DFT results

Stillinger-Weber (force field) run on rhombohedral ordered HgS0.25Te0.75 (R3m) finished: lowest ω_opt(Γ) (< 0 if imaginary) = 26.81 1/cm
SevenNet-l3i5 (machine-learned potential) run on rhombohedral ordered Sr0.8Ca0.2Te (R-3m) finished: lowest ω_opt(Γ) (< 0 if imaginary) = 34.46 1/cm
r²SCAN run on rhombohedral SrTiF6 (R-3m) finished: lowest ω_opt(Γ) (< 0 if imaginary) = -47.15 1/cm
PBEsol run on rhombohedral Ca2SrUO6 (R-3) finished: lowest ω_opt(Γ) (< 0 if imaginary) = 122.8 1/cm, average high-frequency dielectric constant = 3.988, zero-frequency electronic refractive index (directional average) = 1.997, birefringence Δn (ne − no) = 0.078
CHGNet 0.3.0 (machine-learned potential) run on Ba3FeTa2O9 (P-3m1) finished: lowest ω_opt(Γ) (< 0 if imaginary) = 71.14 1/cm
optB88-vdW run on RbInBiH (P3m1) finished: lowest ω_opt(Γ) (< 0 if imaginary) = 62.46 1/cm
Stillinger-Weber (force field) run on orthorhombic Hg3ZnSe3Te (Pmm2) finished: lowest ω_opt(Γ) (< 0 if imaginary) = 42.95 1/cm
MACE-MPA-0 (machine-learned potential) run on orthorhombic Pt3CuNi4 (Pmm2) finished: lowest ω_opt(Γ) (< 0 if imaginary) = 46.50 1/cm
PBEsol run on tetragonal FeC4N6 (P42/mnm) finished: lowest ω_opt(Γ) (< 0 if imaginary) = 36.19 1/cm
MACE-MPA-0 (machine-learned potential) run on RbGeO (I4/mmm) (remark: doubtful: it relaxed to a cell whose proportions differ from the given one's by over 8%) finished: lowest ω_opt(Γ) (< 0 if imaginary) = -57.29 1/cm
PET-OMat-S (machine-learned potential) run on tetragonal MnPtNi2 (P4/mmm) finished: lowest ω_opt(Γ) (< 0 if imaginary) = 154.6 1/cm
PET-OMAD-S (machine-learned potential) run on Tl2ZnS2 (Ibam) finished: lowest ω_opt(Γ) (< 0 if imaginary) = 31.83 1/cm